{"compound": "Hg2Cd2Te3Se", "space_group": "Pmm2", "system": "(010) surface", "method": "r²SCAN+rVV10", "remark": "perhaps lowered by a distortion", "surface energy [J m⁻²]": 0.39}
{"compound": "AgBeAlTe3", "space_group": "Cc", "system": "no spin", "method": "r²SCAN+rVV10", "mean atomic volume [Å³ per atom]": 27.5}